HSE06+D3(BJ) run on rhombohedral BTaTe in R-3m, #166 finished: average volume per atom = 16 Å³ per atom
DFT (PBEsol) run on HfV3 in Fm-3m finished: average volume per atom = 15 Å³ per atom